Simulation summary

formula	space group	system	theory	remark	result
CaGa3La2	P4/mmm	-	BEEF-vdW	-	density of states within about 0.2 eV of the Fermi energy 0.811 states/eV per atom
C2HgN2	I-42d	external pressure of 1.5 GPa	HSE06+D3(BJ)	-	lowest zone-centre optic mode frequency (negative when imaginary) 40.32 cm⁻¹
CuFr5O2Te	P4/mmm	biaxially strained by -3% in the (110) plane, cell otherwise fixed	r2SCAN	-	energy relative to the unstrained structure 11.07 meV atom⁻¹; mean in-plane stress (negative in compression) -1.603 GPa
Cd5OS4	I-4m2	-	r2SCAN	-	m_e* 0.14 mₑ
Cs3RbPd2Se4	C2	-	r2SCAN	-	harmonic mean of the directional hole effective masses 1.306 mₑ; largest normal-mode wavenumber at the simulation cell's Brillouin-zone center 227.1 cm⁻¹
bismuth orthoniobate	Cmc2_1	+2.25% uniaxial deformation along [010], cell otherwise fixed	r2SCAN	-	lowest zone-centre optic mode frequency (negative when imaginary) -123.0 cm⁻¹; ⟨ε_∞⟩ 5.837; static refractive index n(0) averaged over directions 2.416
Ir2PtNi	I-4m2	-	PBEsol	without LO-TO splitting	maximum zone-center phonon frequency (no LO-TO splitting) 226 cm⁻¹
As4Ba3In2	C2/c	-	PBEsol	-	harmonic mean of the directional hole effective masses 0.255 mₑ; shear modulus (VRH average) 19.78 GPa; VRH-averaged elastic modulus E 50.86 GPa; largest normal-mode wavenumber at the simulation cell's Brillouin-zone center 206.2 cm⁻¹; Poisson's ratio ν_H in the Hill approximation 0.286; longitudinal wave speed c_L in a polycrystal 3.454 km/s
Al4As3GaP2	Imm2	-	PET-MAD-S 1.6 (machine-learned potential)	-	volume 21.9 Å^3/atom
C4La4OS3	Cm	-	r2SCAN+D3(BJ)	-	⟨ε_∞⟩ 5.326; static refractive index n(0) averaged over directions 2.308
CaCu2O4Si	I-42m	-	r2SCAN	-	lowest zone-centre optic mode frequency (negative when imaginary) -50.03 cm⁻¹
Ba5SSeTe3	Cm	-	HSE06	-	calculated band gap E_g 2.36 eV